* cubic BaZrO<sub>3</sub>, +1.5% shear strain between [001] and [110]: PBE electron effective mass 0.51 m_e
* ordered In<sub>0.625</sub>Al<sub>0.375</sub>N (space group C2/m, #12), -0.5% biaxial strain in the (010) plane: SCAN electron effective mass 0.17 m_e
* Ge1 N4 Si2 (space group P2<sub>1</sub>/m, #11): PBE electron effective mass 0.42 m_e
* Ga1 In1 N8 Sc2 Y4 (space group Cm, #8), -3.6% biaxial strain in the (001) plane, other dimensions held: PBEsol electron effective mass 0.26 m_e
* YScIn2N4 (space group Pm), +1.5% biaxial strain in the (001) plane: PBEsol electron effective mass 0.21 m_e
* NaH2PO3Te (space group Cm): PBEsol electron effective mass 0.52 m_e
* Ge2 O6 Ti1 Zr1 (space group I4mm, #107): mBJ electron effective mass 0.44 m_e
* ordered In<sub>0.5</sub>Sc<sub>0.5</sub>N (space group P3m1, #156): revPBE electron effective mass 0.20 m_e
* 3R-WS<sub>2</sub> (space group R3m, #160), -1.2% biaxial strain in the (0001) plane: MS2 electron effective mass 0.50 m_e
* cubic BaTiO3 (space group Pm-3m): WC electron effective mass 0.56 m_e [lab value: BaTiO3 (P4mm): electron mass = 6.5 m_e (n-type)]
* Sb2SSeI2 (space group Pmn21), -2.4% uniaxial strain along [010]: PBE+D3(BJ) electron effective mass 0.33 m_e
* perovskite MgGeO<sub>3</sub>, +1.5% uniaxial strain along [001]: mBJ electron effective mass 0.46 m_e
* Al1 As5 Ga6 P2 (space group R3m, #160), +2% uniaxial strain along [0001]: r2SCAN electron effective mass 0.08 m_e
* beta-InSe (space group P6<sub>3</sub>/mmc, #194): r²SCAN+D3(BJ)-ATM electron effective mass 0.12 m_e [lab value: InSe (phase not stated): electron mass = 0.143 m_e]
* Ga5AlSb6 (space group P3m1): r²SCAN+rVV10 electron effective mass 0.03 m_e
* tin oxide (SnO<sub>2</sub>) (space group P6<sub>2</sub>22, #180): r2SCAN electron effective mass 0.36 m_e [lab value: SnO2 (P42/mnm): electron mass = 0.3 m_e (density-of-states)]